DFT results

r²SCANh run on AcTe [#225] finished: calculated electronic band gap = 0.0 eV
r²SCAN+rVV10 run on Ac3InSe6 [Cmc21], (110) surface finished: surface energy γ = 0.6 J/m²
the study of doping limits (r²SCAN, against HSE06's band edges) run on ZrCaN2 [#166] finished: E_C − E_F at the n-type doping limit = -1.07 eV, p-type dopability limit above the valence band edge = 0.55 eV, higher of the two doping limits, each measured into the gap from its band edge = 0.55 eV
DD-r²SCANH with spin-orbit coupling run on Ruddlesden–Popper Sn2Ba3O7 finished: difference between the lowest direct and fundamental band gaps (E_dir − E_g) in DD-r2SCANH = 0.27 eV
DFT (r2SCAN) run on InAuSr [#62] finished: bulk modulus B = 55 GPa
DFT (r2SCAN) run on ferroelectric LiTaO3 [R3c] finished: lowest elastic wave velocity along any direction = 3.41 km s⁻¹
RPBE run on Co2Mg3Nd4 [#10], compare: elements (remark: 4f moments left out) finished: maximum local magnetic moment (RPBE) = 0.56 μ_B
DFT (r2SCAN) run on Mg40Zn7GeN32 [Imm2], (100) surface finished: surface energy γ = 1.2 J/m²
DFT (r2SCAN) run on SnWTa2 (112) [#131] finished: E_vac − E_F = 4.2 eV
DFT (r2SCAN) run on 2H-LiNbS2 [P63/mmc], neutral S vacancy, S-rich finished: formation energy E_f = 4.0 eV
r²SCAN+rVV10 run on NiTiSb [#216] finished: ρ_calc = 7.42 g/cm3, energy relative to the most stable decomposition products = 47 meV atom⁻¹, cohesive energy E_c = 4.77 eV per atom, density of states at the Fermi energy = 0.74 per eV per atom
HSEsol run on HgCaO2 [#166] finished: calculated min. direct gap = 4.15 eV, ρ_calc = 6.73 g/cm3, energy relative to the most stable decomposition products = -112 meV atom⁻¹
the study of doping limits (r²SCAN, against HSE06's band edges) run on Sc3YO6 [#206] finished: p-type dopability limit above the valence band edge = 0.72 eV, E_C − E_F at the n-type doping limit = -0.33 eV
hybrid DFT (HSE06) run on wulfenite (PbMoO4) [I41/a] finished: calculated electronic band gap = 3.8 eV
r²SCAN+rVV10 run on Sn16Cu19 [#1] finished: ρ_calc = 8.44 g/cm3, energy relative to the most stable decomposition products = 10 meV atom⁻¹, cohesive energy E_c = 3.83 eV per atom, density of states at the Fermi energy = 0.34 per eV per atom
HSE06+D3 run on AlSrSiN3 [#4] finished: calculated min. direct gap = 4.79 eV, calculated band-gap energy (incl. SOC) = 4.63 eV, ρ_calc = 4.31 g/cm3, energy relative to the most stable decomposition products = -5 meV atom⁻¹; vs lab value: AlSrSiN3 (orthorhombic, Cmc21): density 4.145 g/cm³ (calculated from X-ray cell)
DFT (r2SCAN) run on Sc3InN2 [P63/mmc] finished: formation energy = -1.6 eV per atom
DFT (r2SCAN) run on LuRbO2 [#166] finished: formation energy = -2.9 eV per atom
r²SCAN+U run on CoLaB5O10 [#14] finished: bulk modulus B = 160 GPa
r²SCAN+U run on hedenbergite (FeCaSi2O6) finished: bulk modulus B = 117 GPa; vs lab value: bulk modulus 118 GPa (hedenbergite, adiabatic)
r²SCAN, without spin-orbit coupling, over all directions run on In4GeS4 [Pa-3] finished: electron effective mass = 0.18 m₀
DFT (r2SCAN) run on Zr4MgN5 [#87], interstitial P (P_i) finished: change in total magnetization of the cell upon insertion of one P atom = 0.00 μ_B
r²SCAN+rVV10 run on Be4ZnTe5 [#82] finished: ρ_calc = 5.24 g/cm3, energy relative to the most stable decomposition products = 6 meV atom⁻¹, cohesive energy E_c = 3.44 eV per atom
DFT (r2SCAN) run on ScGeO (201) [#129] finished: surface energy γ = 1.0 J/m²